PET-OMat-S (machine-learned potential) predicts that Pd5 Sn7 in I4mm, no. 107 has an atomic volume of 21.7 Å³ per atom.

DFT (r2SCAN) predicts that Al3 In1 N6 Sc2 in P-3m1, no. 164 (-0.8% equibiaxial strain in (0001)) (remark: without LO-TO splitting) has a maximum zone-center phonon frequency (no LO-TO splitting) of 770 cm^-1.

hybrid DFT (HSE06) predicts that AgGeP in R3m has a formation enthalpy of -0.02 eV atom⁻¹.

DFT (r2SCAN) gives MgZn4O5 in I4/mmm (+1.5% biaxial strain in the (100) plane) an E(ε) − E(0) of 4.636 meV/atom and an avg. in-plane stress (+ = tension) of 4.961 GPa.

hybrid DFT (HSE06) gives Bi1 In1 O4 in Cmmm, no. 65 (-1.5% equibiaxial strain in (001)) a calculated energy band gap of 1.05 eV.

PET-OMat-S (machine-learned potential) predicts that CdGeN2 in I-42d has an atomic volume of 13.5 Å³ per atom.

hybrid DFT (HSE06) gives Ag1 Ba1 Ga3 in Fmm2, no. 42 a DOS within ~0.4 eV of EF of 0.362 states/eV per atom.

BEEF-vdW predicts that C3 Nb2 W1 in Cm, no. 8 has a DOS within ~0.2 eV of EF of 0.645 states/eV per atom.

hybrid DFT (HSE06) predicts that Cs2CdGeCl6 in Fm-3m (remark: without LO-TO splitting) has a maximum zone-center phonon frequency (no LO-TO splitting) of 264 cm^-1.

DFT (r2SCAN) predicts that WRh2Cu in Pmmm has a formation enthalpy of -0.14 eV atom⁻¹.

DFT (r2SCAN) gives Cu1 La3 Se7 Sn1 in P6_3, no. 173 (+1.2% equibiaxial strain in (0001)) an out-of-plane strain normal to (0001) of -1.347 %.

N12 predicts that zinc-blende GaSb in F-43m (+2.4% shear strain between [001] and [110]) has an E(ε) − E(0) of 1.911 meV/atom and a shear stress of 0.930 GPa.